Simulation summary

Formula, Space group, Case, Functional, Calculated energy gap [eV], measured
4H-SiC, P63mc, -, DFT-PBEsol, 2.11, "band gap = 3.23 eV (4H, 300 K)"
SrRhIrGe2, I-4m2, under biaxial strain of +1% in the (110) plane, vdW-DF-cx, 0.00, -
Mg3Zn4Si2, P-62m, -, HSEsol+SOC, 0.00, -
Au8InSn2, C2/m, -, hybrid DFT (HSE06), 0.00, -
γ-MoC, P-6m2, "+1.5% biaxial strain in (0001), no Poisson relaxation", HISS, 0.00, "unstrained MoC (phase not stated): band gap = 0 eV (a metal, no gap)"
Mn2IrAl2B2, Cmmm, -, PBEsol+DMFT, 0.00, -
TlNbOBr4, C2, under biaxial strain of -0.8% in the (010) plane, hybrid DFT (HSE06), 1.78, -
ZnV2O4, I41/amd, under biaxial strain of +2% in the (100) plane, DFT-PBEsol, 0.00, -
MgAl2GeO6, P-3m1, -2.4% biaxial strain in the (0001) plane, r2SCANh, 2.13, -
AgSb2F12, P-1, +1.6% biaxial strain in the (001) plane, HSE06+D3(BJ), 0.00, -
rock-salt CdS, -, under biaxial strain of -1.5% in the (110) plane, hybrid DFT (HSE06), 1.13, unstrained CdS (phase not stated): band gap = 2.4 eV (bulk macrocrystals)
Ag2Al2S3Te, C2, -, MS-PBEl, 1.96, -